Simulation summary

Formula, Space group, System, Theory, Remark, Result
amorphous In2O3, -, "O atom (bonded to 3 In; 2.73 Å from the defect) at interstitial H (charge -1; as H on metal; nearest metals In at 1.8 Å, In at 2.0 Å, In at 3.1 Å, In at 3.4 Å and In at 3.4 Å)", HSE06 on r2SCAN geometries, such values missed their lab check; a learned potential made the glass; usually not the lowest form at this charge; includes a lasting rearrangement of the glass, electric quadrupole coupling constant C_Q of the O-17 nucleus 6.37 MHz
clean Mo(110) surface, -, "one impact of a neutral 15 eV Ar atom, incident along the normal, aimed at a point 0.1 Å from the highest Mo atom, on a line that passes 0.10 Å from Mo at the top and 1.47 Å from Mo 2.1 Å below the top, slab at 0 K, depths below the host's highest atom, negative above it", r2SCAN molecular dynamics, "one trajectory, not a mean", projectile depth at 69.6 fs -2.78 Å; projectile depth at 83.6 fs -3.42 Å
bond scission of adsorbed OC(O)CC(O)CF₂O that gives OC(O)CC(O)CFO* and F* on copper (111), -, -, rev-vdW-DF2, -, length of the breaking C-F bond in the transition state 1.60 Å; TS imaginary mode frequency with a frozen slab (absolute value) 59 cm-1; net atomic Bader charges summed over the adsorbate in the transition state -2.11 e; ΔE_ZPE‡ for the forward reaction -0.03 eV
the gas-phase reaction BiMe2(SH) → BiMe2 + SH, -, -, a collision-limit estimate on r2SCAN-D4//PBE0-D3(BJ), not checked against measurements, upper limit of log10 k∞ (k∞ in s⁻¹) at 200 °C -9.7; upper limit of log10 k∞ (k∞ in s⁻¹) at 300 °C -5.0; upper limit of log10 k∞ (k∞ in s⁻¹) at 400 °C -1.7
AlRu, "Pm-3m, #221", "germanium on a ruthenium site at an antiphase domain boundary lying on (112), with a shift of 1/2[11-1], after sliding sideways from the ideal structure", r²SCAN, -, "germanium Bader net charge at the nearest site to the fault plane -0.49 e; d_min(Ge–X) at the site nearest the fault plane, X = any neighboring atom 2.514 Å; Bader charge on Ge in the bulk-like region far from the fault -0.88 e; shortest bond length of Ge in the bulk-like region away from the fault 2.704 Å; defect relaxation volume away from the fault, in the bulk-like region 3.2 Å3"
prereaction complex for gas-phase formation of Rh(NH₂)₂Cl(PF₃)₂ from RhCl(PF₃)₂ and N₂H₄ by oxidative addition (OA), -, singlet, ωB97X-D3(BJ), -, length of the nitrogen–nitrogen bond that breaks during the reaction 1.44 Å; Mayer index for the N–N bond that undergoes scission 1.08; bond distance d_Rh–N of the shorter bond created by the reaction 2.15 Å; Mayer bond order of the shorter Rh-N bond formed in the reaction 0.45; Rh–N distance for the longer bond formed in the reaction 2.97 Å; rhodium–nitrogen Mayer bond order for the longer bond formed during the reaction 0.04
In₁₁Ni₆La₅, "Cmmm, #65", "r2SCAN structure, axes c < a < b", HSE06 + Boltzmann transport with a constant mean free path, the same calculation in r2SCAN missed its lab check; so anisotropic that a polycrystal's value can lie far from the mean, "initial slope dρ_H/dB of the ordinary Hall resistivity for B ∥ a at 295 K (negative if electron-like) -4.57 ×10⁻¹⁰ m³/C; weak-field ordinary Hall coefficient at 295 K with the magnetic field along the b axis 12.0 ×10⁻¹⁰ m³/C; low-field ordinary Hall coefficient RH at 295 K for B ∥ c -31.2 ×10⁻¹⁰ m³/C; orientation-averaged normal Hall coefficient at 295 K (low field, negative for n-type conduction) -7.90 ×10⁻¹⁰ m³/C"
Mg-doped wurtzite Al₀.₆₇Sc₀.₃₃N with 12.5% cation substitution and compensating N vacancies on 4.17% of N sites, -, "stress-free, one quasi-random Al26Sc16Mg6N46 cell", r2SCAN+rVV10, -, cell volume normalised by the number of cation sites 23.53 Å3; lattice parameter ratio c/a 1.468; average internal structural parameter u 0.4133